Calculated properties

1. Gd2LuPt2 [P4/mbm, #127]: DFT-r2SCAN B0 95 GPa
2. Fe8N7 [R3m, #160]: DFT-r2SCAN max. atomic moment 3.21 Bohr magnetons, magnetisation μ0M 0.00 T, magnitude of the spin polarisation P at the Fermi energy 0.0 %
3. Cu3Au-type HfPt3: DFT-PBE shear modulus 111 GPa, E-modulus 286 GPa
4. ordered Rb0.5Li0.5FeO2 [P-62c, #190]: DFT-r2SCAN computed VBM–CBM gap 2.79 eV
5. GdRhSi3 [I4mm, #107]: DFT-r2SCAN formation enthalpy -0.80 eV atom⁻¹
6. Gd2CrS4 [I-42d]: DFT-PBE net magnetic moment μ 1.43 Bohr magnetons per atom
7. SrCa4Se5 [I4/mmm]: vdW-DF-cx net magnetic moment μ 0.00 Bohr magnetons per atom
8. Ni3Sc2S6 [P-31m, #162]: DFT-r2SCAN mean atomic volume 17.1 Å³/atom
9. Ruddlesden–Popper Sr3V2O7: r2SCAN+U density 5.24 g cm⁻³, E_hull (compound itself excluded from the hull) 3 meV per atom
10. MnCoIrSi [R-3m, #166]: DFT-r2SCAN max. atomic moment 3.39 Bohr magnetons, magnetisation μ0M 1.19 T, magnitude of the spin polarisation P at the Fermi energy 100 %, FM stabilisation energy against the most favourable competing order 41 meV per magnetic atom
11. Mn2Sb2Te5 [P-3m1, #164]: r2SCAN+rVV10 mean atomic volume 31.9 Å³/atom
12. S3I [C2/m, #12]: r2SCAN+D4 mean atomic volume 32.4 Å³/atom
13. Lu(OH)3 [P1, #1]: r2SCAN+D4 density 5.48 g cm⁻³, E_hull (compound itself excluded from the hull) 41 meV per atom
14. BiMgO2Br [P21/m, #11]: DFT-r2SCAN formation enthalpy -1.85 eV atom⁻¹
15. Mn2NiBi2 [P63mc, #186], transition: Curie: PBE linear response, Monte Carlo Curie temperature from linear response 677 K
16. KPt2Be [R-3m, #166]: r2SCAN+rVV10 formation enthalpy -0.18 eV atom⁻¹